{"compound": "Pb2SnF6", "space_group": "P3", "method": "r²SCAN", "net moment [μB per atom]": 0.00}
{"compound": "Mn7SrO12", "space_group": "Im-3", "method": "r²SCAN", "net moment [μB per atom]": 1.35}
{"compound": "V5SiB2", "space_group": "I4/mcm", "method": "r²SCAN", "net moment [μB per atom]": 0.00}
{"compound": "CsRbCl2", "space_group": "Fm-3m", "method": "r2SCAN+rVV10", "net moment [μB per atom]": 0.00}
{"compound": "Fe3CoKO7", "space_group": "P3", "method": "PBE+U", "net moment [μB per atom]": 0.00}
{"compound": "Bi2GdO4Cl", "space_group": "P4/mmm", "method": "r²SCAN", "net moment [μB per atom]": 0.00}
{"compound": "Pd(AsF6)2", "space_group": "P-1", "method": "r2SCAN+rVV10", "net moment [μB per atom]": 0.00}
{"compound": "Lu3Li3Te2O12", "space_group": "R3", "method": "HSE06", "net moment [μB per atom]": 0.00}
{"compound": "Sc2Pd2In", "space_group": "P4/mbm", "method": "r²SCAN", "net moment [μB per atom]": 0.00}
{"compound": "Ac2ZnNa2S5", "space_group": "P3m1", "method": "r2SCAN+rVV10", "net moment [μB per atom]": 0.00}
{"compound": "BiPO4", "space_group": "I41/amd", "method": "r2SCAN+rVV10", "net moment [μB per atom]": 0.00}
{"compound": "MnBO3", "space_group": "Pnma", "method": "PBE", "net moment [μB per atom]": 0.80}
{"compound": "Sc2CuAl3", "space_group": "R-3m", "method": "r²SCAN", "net moment [μB per atom]": 0.00}
{"compound": "MnLiSe2", "space_group": "P3m1", "method": "r2SCAN+rVV10", "net moment [μB per atom]": 1.00}
{"compound": "Ca2VO3Cl", "space_group": "P4/nmm", "method": "r²SCAN", "net moment [μB per atom]": 0.00}
{"compound": "WTiC2", "space_group": "I4_1/amd", "method": "r²SCAN", "net moment [μB per atom]": 0.00}